DFT results

F at the Σ11 (113) symmetric tilt boundary about [1-10] in fcc Rh, substitutional at Rh site, 8.35 solute atoms/nm²
functional: r2SCAN + Landauer transport
remark: this method missed its lab check on pure metals' clean boundaries; the solute changed the boundary's structure
specific resistance added to the clean boundary's: 0.416 fΩ m²
specific resistance: 0.610 fΩ m²
mean electron reflection probability: 59.0 %
Landauer conductance per area: 0.9670 ×10¹⁵ S/m²

Cu at the Σ13 (510)[001] symmetric tilt grain boundary in bcc Mo, interstitial, 1.32 solute atoms per nm²
functional: LAK + Landauer transport
remark: the same calculation in r2SCAN missed its lab check on pure metals' clean boundaries; may not be converged
specific resistance added to the clean boundary's: 0.006 fΩ m²
specific resistance: 0.631 fΩ m²
mean electron reflection probability: 42.9 %
Landauer conductance per area: 0.6804 ×10¹⁵ S/m²

C in an interstitial site of the Σ3 (112)[1-10] symmetric tilt boundary of CsCl-type RuAl, 4.59 solute atoms/nm²
functional: PBEsol + Landauer transport
remark: the same calculation in r2SCAN missed its lab check on pure metals' clean boundaries
specific resistance added to the clean boundary's: 1.22 fΩ m²
specific resistance: 1.84 fΩ m²
mean electron reflection probability: 71.6 %
Landauer conductance per area: 0.3883 ×10¹⁵ S/m²

Mn at the symmetric (11-21)[1-100] tilt GB in Ru (hcp), substitutional at Ru site, 1.19 solute atoms/nm²
functional: PBEsol + Landauer transport
remark: the same calculation in r2SCAN missed its lab check on pure metals' clean boundaries; the functionals differ widely on the added resistance; what a magnetic solute adds depends strongly on the functional; may not be converged
specific resistance added to the clean boundary's: 0.032 fΩ m²
specific resistance: 0.430 fΩ m²
mean electron reflection probability: 40.1 %
Landauer conductance per area: 0.9343 ×10¹⁵ S/m²

N at the Σ11 (113)[1-10] symmetric tilt grain boundary in fcc Cu, interstitial, 3.14 solute atoms per nm²
functional: LAK + Landauer transport
remark: the same calculation in r2SCAN missed its lab check on pure metals' clean boundaries; may not be converged
specific resistance added to the clean boundary's: 0.384 fΩ m²
specific resistance: 0.451 fΩ m²
mean electron reflection probability: 33.8 %
Landauer conductance per area: 0.7491 ×10¹⁵ S/m²

interstitial oxygen in the (101)[010] symmetrical tilt boundary of θ-phase CuAl2, 1.08 solute atoms/nm²
functional: LAK + Landauer transport
remark: the same calculation in r2SCAN missed its lab check on pure metals' clean boundaries; a lower structure of the clean boundary exists
specific resistance added to the clean boundary's: 0.071 fΩ m²
specific resistance: 0.749 fΩ m²
mean electron reflection probability: 41.8 %
Landauer conductance per area: 0.5575 ×10¹⁵ S/m²

Ti substituting for Si at the Σ11 (113)[1-10] symmetric tilt grain boundary in fluorite CoSi2, 1.07 solute atoms per nm²
functional: PBEsol + Landauer transport
remark: the same calculation in r2SCAN missed its lab check on pure metals' clean boundaries; may not be converged
specific resistance added to the clean boundary's: 0.28 fΩ m²
specific resistance: 2.15 fΩ m²
mean electron reflection probability: 63.6 %
Landauer conductance per area: 0.2954 ×10¹⁵ S/m²

Mn substituting for Al at the Σ3 (112)[1-10] symmetric tilt grain boundary in CsCl-type NiAl, 1.24 solute atoms per nm²
functional: PBEsol + Landauer transport
remark: the same calculation in r2SCAN missed its lab check on pure metals' clean boundaries; what a magnetic solute adds depends strongly on the functional; may not be converged
specific resistance added to the clean boundary's: 0.073 fΩ m²
specific resistance: 0.354 fΩ m²
mean electron reflection probability: 27.1 %
Landauer conductance per area: 0.7660 ×10¹⁵ S/m²

Mo substituting for Ti at the (011) twin boundary in C54 TiSi2, 3.53 solute atoms per nm², with a the shortest axis and c the longest
functional: PBEsol + Landauer transport
remark: the same calculation in r2SCAN missed its lab check on pure metals' clean boundaries; the solute hardly binds there; the solute's site lies off the boundary plane; may not be converged
specific resistance added to the clean boundary's: 0.622 fΩ m²
specific resistance: 1.41 fΩ m²
mean electron reflection probability: 46.2 %
Landauer conductance per area: 0.3287 ×10¹⁵ S/m²

Sc substituting for Al at the Σ11 (113)[1-10] symmetric tilt grain boundary in L12 Al3Sc, 0.9 solute atoms/nm²
functional: PBEsol + Landauer transport
remark: the same calculation in r2SCAN missed its lab check on pure metals' clean boundaries; may not be converged
specific resistance added to the clean boundary's: -0.13 fΩ m²
specific resistance: 1.58 fΩ m²
mean electron reflection probability: 47.6 %
Landauer conductance per area: 0.3008 ×10¹⁵ S/m²

P-substituted (112)[1-10] STGB (Mo site) of C11b MoSi2, 1.22 solute atoms/nm²
functional: PBEsol + Landauer transport
remark: the same calculation in r2SCAN missed its lab check on pure metals' clean boundaries; may not be converged; sensitive to the cell, as the crystal has few channels
specific resistance added to the clean boundary's: 6.5 fΩ m²
specific resistance: 20.2 fΩ m²
mean electron reflection probability: 74.4 %
Landauer conductance per area: 0.03691 ×10¹⁵ S/m²